Simulation summary

formula  space group  case  method  result
trizinc diphosphide  Pn-3m, #224  at a pressure of 4 GPa  PBEsol  density of states N(E) averaged over approximately E_F ± 0.2 eV 0.125 states/eV per atom
In2PAs  P3m1  -  PBE  mean atomic volume 28 Å³/atom
HfWSiGe  Pmmm, #47  -  r2SCAN  enthalpy of formation 0.0 eV atom⁻¹
InMn₂AlSn₂  P4mm, #99  spin polarisation off  PBE  mean atomic volume 19 Å³/atom
SnSi₃O₈  C2/m, #12  (100) plane strained biaxially by -0.5%  GLLB-SC  conduction-band effective mass 0.44 m_e
Sn₂GeSiO₈  I-4, #82  -  MACE-MPA-0 (machine-learned potential)  enthalpy of formation -1.9 eV atom⁻¹
MgMnS₂  P-4m2, #115  -  TPSS  calculated energy gap 2.3 eV
SbSe₃  P4/mmm, #123  -  PBEsol  min. optical phonon freq. at Γ (imag. as negative) 39.61 cm⁻¹